At the r2SCAN+U level, MnMo2O6 (Pnnm, no. 58) shows a largest atomic moment of 4.04 μB, a magnetisation of 0.79 T and a lead of parallel spins over the best other order of 3 meV per magnetic atom.
According to PBEsol, MgCoB (P4/nmm) has a formation energy of -0.2 eV per atom.
At the PBE+U level, rhombohedral iron(III) fluoride shows a largest atomic moment of 4.00 μB, a magnetisation of 0.00 T and a lead of parallel spins over the best other order of -174 meV per magnetic atom. In experiments on it, the ordered moment is 4.45 μB (rhombohedral, for Fe, neutron diffraction) and the saturation magnetisation is 0.004 T (300 K, weak ferromagnetic moment).
According to r2SCAN, NaVN2 (I-42d) has a formation energy of -0.9 eV per atom.